DFT results

Within PBEsol, Pb substituting for Li in LiCl (space group R-3m) (under +1% of biaxial strain in the (111) plane, 1 in 16) is found to have a net spin moment of the cell of 1 μB and a largest spin moment on one atom of 0.180 μB.